Calculations on HfLiF5 (C2/c, #15) with r2SCAN meta-GGA yield a density of 5.24 g/cm³ and a cohesive energy of 5.58 eV/atom.
With r2SCAN+rVV10, we obtain for PtSeO3 (C2/m) a density of 7.34 g/cm³, an energy above competing phases of 95 meV/atom and a cohesive energy of 4.08 eV/atom.
Calculations on Al10Fe2Y (Cmcm, #63) with r2SCAN meta-GGA yield a density of 3.91 g/cm³, an energy above competing phases of -15 meV/atom, a cohesive energy of 4.10 eV/atom and a states at Fermi level of 0.28 per eV per atom.
With r2SCAN meta-GGA, we obtain for PbAgSeI (P3m1, #156) a density of 6.44 g/cm³ and a cohesive energy of 2.83 eV/atom.
With r2SCAN+rVV10, we obtain for Ba(SeH)2 (Pnma) a density of 3.87 g/cm³, an energy above competing phases of 27 meV/atom and a cohesive energy of 3.42 eV/atom.
With r2SCAN meta-GGA, we obtain for PtIrY2P2 (P-6m2, #187) (NSP calculation) a density of 9.16 g/cm³ and a states at Fermi level of 0.485 per eV per atom.
With optB86b-vdW, we obtain for SiBr2 (Pnma) a density of 3.22 g/cm³ and an energy above competing phases of 35 meV/atom.
With DFT (PBEsol), we obtain for Sc2AlO6B (P2_1/m, #11) a density of 3.33 g/cm³.
With r2SCAN+rVV10, we obtain for Li2BC (R3m, #160) a density of 1.53 g/cm³, an energy above competing phases of 19 meV/atom, a cohesive energy of 4.63 eV/atom and a states at Fermi level of 0.14 per eV per atom.
With r2SCAN meta-GGA, we obtain for Hf4Cs8AsF21 (C2/m, #12) a density of 5.09 g/cm³, an energy above competing phases of 42 meV/atom and a cohesive energy of 5.00 eV/atom.
With r2SCAN+rVV10, we obtain for IrSeBr (F-43m, #216) a density of 8.03 g/cm³ and a cohesive energy of 4.25 eV/atom.
In experiments on AlNaSiO4 (nepheline (hexagonal), P63), the density is 2.61 g/cm³. With r2SCAN+rVV10, we obtain for AlNaSiO4 (P1, #1) a density of 2.46 g/cm³ and an energy above competing phases of 24 meV/atom.
Calculations on Mn3ZnN (Pm-3m) with DFT (PBE) yield a density of 7.22 g/cm³, an energy above competing phases of -24 meV/atom, a cohesive energy of 3.83 eV/atom and a states at Fermi level of 0.57 per eV per atom.
With r2SCAN+rVV10, we obtain for Sc2NF2 (P-3m1, #164) a density of 3.94 g/cm³, an energy above competing phases of 6 meV/atom, a cohesive energy of 6.19 eV/atom and a states at Fermi level of 0.24 per eV per atom.
With r2SCAN+rVV10, we obtain for CsAg2PS4 (I-42m) a density of 4.42 g/cm³ and a cohesive energy of 3.44 eV/atom.
With r2SCAN meta-GGA, we obtain for Al2InKO4 (P2_13, #198) a density of 3.71 g/cm³ and a cohesive energy of 5.22 eV/atom.
With DFT (PBEsol), we obtain for LiPdH3 (Pm-3m) a density of 4.64 g/cm³ and a states at Fermi level of 0.11 per eV per atom.
Calculations on CoNaC4O4 (P-43m, #215) with r2SCAN meta-GGA yield a density of 1.53 g/cm³, an energy above competing phases of 319 meV/atom and a cohesive energy of 5.59 eV/atom.
In experiments on ThGeO4 (I41/amd), the density is 7.16 g/cm³ (zircon (β), X-ray density). With r2SCAN meta-GGA, we obtain for zircon-type thorium germanate a density of 7.07 g/cm³, an energy above competing phases of -4 meV/atom and a cohesive energy of 6.51 eV/atom.
With DFT (PBEsol), we obtain for InS2H (Pmn2_1, #31) a density of 4.12 g/cm³.
Calculations on Ga2SrBr6 (Pnma, #62) with r2SCAN meta-GGA yield a density of 4.00 g/cm³, an energy above competing phases of -8 meV/atom and a cohesive energy of 3.12 eV/atom.
With r2SCAN meta-GGA, we obtain for Ti3LiO3 (Pm-3m, #221) (NSP calculation) a density of 4.67 g/cm³, a cohesive energy of 5.93 eV/atom and a states at Fermi level of 0.705 per eV per atom.
With r2SCAN meta-GGA, we obtain for Al3CuLi2 (P6_3/mmc, #194) a density of 2.71 g/cm³, an energy above competing phases of 66 meV/atom, a cohesive energy of 3.13 eV/atom and a states at Fermi level of 0.27 per eV per atom.
Calculations on YRbBr4 (Cmc2_1, #36) with r2SCAN meta-GGA yield a density of 3.59 g/cm³, an energy above competing phases of 28 meV/atom and a cohesive energy of 3.80 eV/atom.
With r2SCAN+D4, we obtain for AuSbTe (P3m1, #156) a density of 9.76 g/cm³, an energy above competing phases of 42 meV/atom and a states at Fermi level of 0.38 per eV per atom.
With DFT (PBEsol), we obtain for WAlNaO5 (Cc, #9) a density of 5.20 g/cm³.
Calculations on SnRb2P2 (Ibam, #72) with r2SCAN meta-GGA yield a density of 3.41 g/cm³, an energy above competing phases of 8 meV/atom and a cohesive energy of 2.79 eV/atom.
Experimentally, Li2TiO3 (β, C2/c) has a density of 3.413 g/cm³ (ceramic, biphasic sample, nominal 20 mol% Li2TiO3 in Li4SiO4, XRD Rietveld refinement). With r2SCAN+U, we obtain for Li2TiO3 (lithium metatitanate) (C2/c, #15) a density of 3.52 g/cm³ and an energy above competing phases of 5 meV/atom.
With r2SCAN meta-GGA, we obtain for Li3ThC3N9 (R-3m, #166) a density of 3.39 g/cm³ and a cohesive energy of 5.37 eV/atom.
With r2SCAN+rVV10, we obtain for TiW2NiB3 (Cmcm) a density of 11.84 g/cm³, an energy above competing phases of 21 meV/atom, a cohesive energy of 7.15 eV/atom and a states at Fermi level of 0.42 per eV per atom.
With r2SCAN meta-GGA, we obtain for YInSn2 (P4/mmm) a density of 7.19 g/cm³, an energy above competing phases of 36 meV/atom, a cohesive energy of 3.72 eV/atom and a states at Fermi level of 0.42 per eV per atom.
With r2SCAN+rVV10, we obtain for Cu3Na3P2 (P-3m1, #164) a density of 3.06 g/cm³, an energy above competing phases of 117 meV/atom and a cohesive energy of 3.13 eV/atom.